DFT results

Q: What does PET-OMAD-S (machine-learned potential) give for Mg2LaPt (Cmcm)?
A: The bulk modulus B is 61 GPa.

Task: estimate the DFT-r2SCAN result for Cd3Mg2S4Te (R3m, No. 160).
Answer: electron effective mass 0.20 m0

Task: estimate the DFT-HSE06 result for RuSc7N8 (P4/mmm, No. 123) (large pair separation).
Answer: mean density of states in a window of roughly ±0.4 eV centred on EF 0.077 states/eV per atom, DOS spin polarization near EF -89.82 %, total spin moment per cell 2 μ_B and maximum atom-resolved spin moment 0.759 μ_B

Q: What does MN15-L give for HfFe4Al (F-43m)?
A: The mean density of states in a window of roughly ±0.4 eV centred on EF is 0.766 states/eV per atom, the DOS spin polarization near EF is -46.59 % and the maximum atom-resolved spin moment is 2.607 μ_B.

Q: What does HISS give for CoRuSc2 (P4/mmm, No. 123)?
A: The calculated energy gap is 0.0 eV.

Task: estimate the optB88-vdW result for a (100) surface slab of Nb2Se (ca. 14 Å thick).
Answer: WF 3.8 eV

Task: estimate the DFT-PBEsol result for AlGa4P3Sb2 (Cm, No. 8).
Answer: bulk modulus B 69 GPa

Q: What does DFT (LDA) give for a sheet of In4AlGa3S6Se2?
A: The electron effective mass is 0.21 m0.

Q: What does MACE-MPA-0 (machine-learned potential) give for a neutral Se-site vacancy (site 4 of 7) in Ta2Hf2SSe7 (P3m1, No. 156) (36-atom host supercell, chemical potentials taken from the elemental phases) (remark: doubtful: it includes the strain energy of another functional's geometry)?
A: The formation energy E_f is 2.7 eV.

Q: What does vdW-DF2 give for Bi on the Sn site (next to 1 Ge and 3 Sn) in Sn5Ge7 (P3, No. 143) (1 out of 15)?
A: The mean density of states in a window of roughly ±0.4 eV centred on EF is 0.209 states/eV per atom.

Q: What does SCAN+rVV10 give for AuAg3Pt4W4 (I4mm, No. 107) (remark: doubtful: it includes the strain energy of another functional's geometry)?
A: The formation enthalpy is -0.2 eV per atom.

Q: What does DFT-HSE06 give for CuNi2(001) (I4_1/amd, No. 141) (thickness t = 5.2 Å) (remark: doubtful)?
A: The WF is 4.2 eV.